DFT results

Crystal; Symmetry; Method; Remark; Enthalpy of mixing ΔH_mix with respect to pure Fm-3m potassium and Fm-3m lead [meV per atom]
tetragonal KPb; No. 123; DFT-PBEsol; doubtful: the cell and its end members may not have kept one structure; -50.55